Compound & Symmetry & Case & Method & Remark & Result \\
\hline
Sc$_{2}$Rh$_{5}$P$_{2}$ & P4/mmm & - & HSE06 & - & DOS near E$_{F}$ (about ±0.4 eV) 0.352 states/eV per atom \\
Zn$_{3}$Al & P4/mmm & neutral Zn vacancy defect (Vac$_\text{Zn}$) (next to 4 Al and 8 Zn), 32-atom supercell & HSE06 & doubtful & DOS near E$_{F}$ (about ±0.4 eV) 0.246 states/eV per atom \\
WMo$_{2}$Ru$_{3}$ & P-6m2 & neutral Mo antisite on the W site (Mo$_\text{W}$), 54-atom supercell & PBEsol & - & DOS near E$_{F}$ (about ±0.4 eV) 0.909 states/eV per atom \\
Co$_{6}$Hf$_{2}$ZrSi$_{6}$ & C2/m & neutral Co antisite on the Si site (Co$_\text{Si}$) (site 1 of 3), 30-atom supercell & r2SCAN+rVV10 & - & DOS near E$_{F}$ (about ±0.4 eV) 0.518 states/eV per atom \\
Rb$_{2}$WClBr$_{5}$ & I4mm & - & PBEsol & - & DOS near E$_{F}$ (about ±0.4 eV) 0.780 states/eV per atom; G$_{Hill}$ 7.34 GPa; E$_{VRH}$ 18.83 GPa; second-order elastic constant C$_{11}$ 25.58 GPa; second-order elastic constant C$_{12}$ 6.91 GPa; second-order elastic constant C$_{13}$ 11.07 GPa \\
SrAu$_{2}$In & R-3m & - & vdW-DF2 & - & DOS near E$_{F}$ (about ±0.4 eV) 0.481 states/eV per atom \\
CaLa9Y2 & P4/mmm & neutral Y interstitial, 24-atom cell & r2SCAN+SOC & - & DOS near E$_{F}$ (about ±0.4 eV) 1.218 states/eV per atom \\
Hf$_{6}$PtIn$_{2}$ & P-62m & - & HISS & - & DOS near E$_{F}$ (about ±0.4 eV) 0.590 states/eV per atom \\
LaInO & P4/nmm & - & HSE12s+SOC & - & DOS near E$_{F}$ (about ±0.4 eV) 0.375 states/eV per atom \\
V$_{2}$WFe & Fm-3m & - & r2SCAN & doubtful: the average over energy may be far from the value at the Fermi level itself, and can even change the other way & DOS near E$_{F}$ (about ±0.4 eV) 0.634 states/eV per atom \\
Zr$_{4}$AuGa & P4/mcc & - & HISS & - & DOS near E$_{F}$ (about ±0.4 eV) 0.875 states/eV per atom \\
Ca$_{6}$GaAu$_{7}$ & R3 & near configuration & r2SCAN & - & DOS near E$_{F}$ (about ±0.4 eV) 0.433 states/eV per atom \\